crystal	space group	method	volume [Å³ per atom]
VTaGe4	Pmc21	SevenNet-0 (machine-learned potential)	16.3